Calculated properties

- Zr₃AuC₂ (P6₃/mmc, no. 194): r²SCAN colour CIELAB (L*) 73, colour CIELAB (a*) 2, colour CIELAB (b*) 1, colour CIELAB (C*) 2
- TiSb3(PO4)6 (R3): r²SCAN+U field gradient Vzz (Ti) -1.20 ×10²¹ V/m², field gradient's asymmetry (Ti) 0.00, quadrupole coupling size (Ti) 7.17 MHz, highest NQR line (Ti) 1.54 MHz
- RbCuVCl₆ (C2, no. 5): r²SCAN+U+rVV10 formation energy -1.41 eV/atom
- Sr₅Zn₂Al (I4/mcm, no. 140): r²SCAN volume 36.4 Å³/atom
- BaCuAl₆ (P4/mmm, no. 123): r²SCAN formation energy -0.22 eV/atom
- SnSiP (Cmcm): r²SCAN+rVV10 absorption of a small sphere in water (400 to 700 nm) 14 μm²/μm³, absorption of a small sphere in water (700 to 1350 nm) 4.2 μm²/μm³
- Ra2YbB6O12 (R-3): r²SCAN volume 13.0 Å³/atom
- ZrCuZnSn (Pmmm, no. 47): r²SCAN resistivity times mean free path along worst axis 17.7 ×10⁻¹⁶ Ω m²
- NH₄La(C₂O₄)(SO₄)·H₂O (P2₁/c, no. 14): r²SCAN+rVV10 quadrupole coupling size (La) 32.6 MHz, highest NQR line (La) 6.96 MHz, field gradient Vzz (S) -1.10 ×10²¹ V/m², field gradient's asymmetry (S) 0.65, quadrupole coupling size (S) 1.85 MHz, highest NQR line (S) 0.989 MHz
- La₂NpHfN₄ (P2/m, no. 10): r²SCAN states at Fermi level with spin-orbit coupling 0.40 per eV per atom
- WMoC₂ (Imm2, no. 44): r²SCAN computed band gap 0.00 eV [lab value: WMoC2 (hexagonal, P-6m2): band gap 0 eV (a metal, no gap)]
- Cs₂Au₂SeS (Amm2, no. 38): r²SCAN+rVV10 volume 33.6 Å³/atom
- Mg₆ZnIn₁₂ (R-3, no. 148): r²SCAN field gradient Vzz (Mg) 0.66 ×10²¹ V/m², field gradient's asymmetry (Mg) 0.16, quadrupole coupling size (Mg) 3.16 MHz, highest NQR line (Mg) 0.945 MHz, field gradient Vzz (Zn) 2.23 ×10²¹ V/m², field gradient's asymmetry (Zn) 0.00
- FeCo (P2₁/m, no. 11): r²SCAN formation energy -0.16 eV/atom
- C10H12F2O2S (P21): HSE computed least direct gap 4.85 eV, computed band gap with spin-orbit coupling 4.58 eV
- CsLiNpO₃ (Cmcm, no. 63): r²SCAN electron mass (along c) 2.2 m_e, electron mass (along a) 3.2 m_e, electron mass (along b) 29 m_e